Cs2I3Br in C2/m by DFT-HSE06 => calculated band gap E_g 1.8 eV
Al2InSb3 in Imm2, orthorhombic by MACE-MPA-0 (machine-learned potential) => atomic volume 32 Å3/atom
Pb3Sn3C4Ge2 in Pmm2, orthorhombic by DFT-r2SCAN (remark: doubtful: it includes the strain energy of another functional's geometry) => enthalpy of formation 0.9 eV per atom
In2Os2LaB in P4/mmm, tetragonal by DFT-PBEsol => DOS within ~0.2 eV of E_F 0.354 states/eV per atom